Crystal & Functional & Remark & Result \\
\hline
Hf$_{26.4}$Al$_{8.3}$O$_{65.3}$ glass & r2SCAN & a learned potential made the glass & static dielectric constant 15.8 \\
germanium-arsenic-tellurium-selenium glass (37 at.% Ge, 6 at.% As, 20 at.% Te and 37 at.% Se) & r²SCAN with HSE06's shift & a learned potential made the glass & refractive index at 1550 nm 3.410 \\
germanium-antimony-tellurium-selenium glass (16 at.% Ge, 9 at.% Sb, 16 at.% Te and 59 at.% Se) & r²SCAN with HSE06's shift & a learned potential made the glass; this method failed a lab check: Tauc gap, between like materials & theoretical Tauc gap 1.33 eV \\
Al$_{18.6}$Si$_{18.6}$O$_{58.4}$N$_{4.4}$ glass & r²SCAN with HSE06's shift & a learned potential made the glass & theoretical Tauc gap 5.91 eV; refractive index at 633 nm 1.604 \\
gallium-germanium-selenium-sulfur glass (20 at.% Ga, 18 at.% Ge, 12 at.% Se and 50 at.% S) & r2SCAN & a learned potential made the glass & static dielectric constant 9.10 \\
SiB$_{1.526}$N$_{2.737}$ glass (mass density 3.108 g cm⁻³) & r²SCAN with HSE06's shift & a learned potential made the glass; this method failed a lab check: refractive index & refractive index at 633 nm 2.245 \\
amorphous Zn75W14In11 oxide & r2SCAN & a learned potential made the glass & static dielectric constant 14.3 \\
amorphous La50Sc50 oxide & r²SCAN with HSE06's shift & a learned potential made the glass & theoretical Tauc gap 5.21 eV; refractive index at 633 nm 2.097 \\
gallium-germanium-arsenic-selenium glass (20 at.% Ga, 25 at.% Ge, 6 at.% As and 49 at.% Se) & r2SCAN & a learned potential made the glass & static dielectric constant 15.8 \\
non-crystalline cobalt-hafnium (83 at.% Co and 17 at.% Hf) & r2SCAN & a learned potential made the glass & density 10.51 g/cm³; mean coordination 12.5; mean bond length 2.615 Å; formation energy -0.0358 eV/atom \\
Ti$_{29.5}$Nb$_{3.3}$O$_{67.2}$ glass & r²SCAN with HSE06's shift & a learned potential made the glass & theoretical Tauc gap 4.02 eV; refractive index at 633 nm 2.422 \\
La$_{20.7}$Ta$_{13.8}$O$_{65.5}$ glass & r²SCAN with HSE06's shift & a learned potential made the glass & theoretical Tauc gap 5.23 eV; refractive index at 633 nm 2.031 \\
antimony-tellurium-selenium glass (35 at.% Sb, 25 at.% Te and 40 at.% Se) & r²SCAN+rVV10 & a learned potential made the glass & density 5.453 g/cm³; Young's modulus 19.9 GPa; mean bond length 2.730 Å; formation energy -0.106 eV/atom \\
SiC$_{11.5}$ glass (mass density 3.226 g cm⁻³) & r²SCAN+rVV10 & a learned potential made the glass & Young's modulus 644 GPa; mean coordination 3.84; mean bond length 1.600 Å; formation energy 0.591 eV/atom; pressure 12 GPa \\
gallium-arsenic-sulfur glass (15 at.% Ga, 40 at.% As and 45 at.% S) & r²SCAN+D3 & a learned potential made the glass & formation energy -0.235 eV/atom \\
Zn$_{19}$Ge$_{10.8}$W$_{7.4}$O$_{62.8}$ glass & r2SCAN & a learned potential made the glass & static dielectric constant 10.8 \\
amorphous Al50Hf50 oxynitride with 50% N & r²SCAN with HSE06's shift & a learned potential made the glass & theoretical Tauc gap 3.61 eV; refractive index at 633 nm 2.199 \\
amorphous Al56Si44 oxide & r2SCAN & a learned potential made the glass & theoretical gap with tail states 4.58 eV \\
silicon-carbon-oxygen-hydrogen glass (11 at.% Si, 33 at.% C, 6 at.% O and 50 at.% H, mass density 2.115 g cm⁻³) & r²SCAN with HSE06's shift & a learned potential made the glass; this method failed a lab check: refractive index & refractive index at 633 nm 2.073 \\
amorphous As24Ge11.5Si10S54.5 & a learned potential & - & density 2.708 g/cm³; number density 34.99 atoms/nm³; mean coordination 2.675 \\
germanium-tellurium-selenium glass (5 at.% Ge, 55 at.% Te and 40 at.% Se) & r²SCAN with HSE06's shift & a learned potential made the glass & refractive index at 1550 nm 4.133 \\
Si$_{28.5}$Al$_{6.7}$B$_{1.8}$O$_{49.8}$N$_{13.2}$ glass & r2SCAN & a learned potential made the glass & static dielectric constant 5.17 \\
amorphous Hf70Lu30 oxynitride with 50% N & r²SCAN with HSE06's shift & a learned potential made the glass & theoretical Tauc gap 3.06 eV; refractive index at 633 nm 2.451 \\
Zn$_{20.6}$Ge$_{11.5}$W$_{6.1}$O$_{61.8}$ glass & r²SCAN+rVV10 & a learned potential made the glass & density 5.444 g/cm³; Young's modulus 70.0 GPa; mean coordination of the cations 4.43; mean bond length 1.895 Å; formation energy -1.81 eV/atom \\